Task: estimate the PBEsol result for a pyrite-type PtP$_2$(001) slab (film 8.6 angstroms in thickness).
Answer: work function 5.28 eV

Q: What does LDA give for a L11 NiCu(10$\bar{1}$0) slab (film 4.3 angstroms in thickness)?
A: The work function is 5.17 eV.